polar orthorhombic hafnium oxide in Pca2_1, H_i–N_O, charge -1, spin 1/2, on the O site with 3 Hf at a mean 2.10 Å, about C1 symmetry, nucleus: Hf with 7 O at 2.07 to 2.39 Å, 3.21 Å from the atom with the most spin; HSE06 (remark: this charge is never the stable one; the electron may be partly the host's own); Voronoi atomic spin population ρ: 0.226 electrons; atomic s spin population ρs (PAW sphere): 0.002 electrons; spin-up minus spin-down p occupation in the atom's PAW sphere: 0.002 electrons; d contribution to the site's PAW-sphere spin magnetisation: 0.196 electrons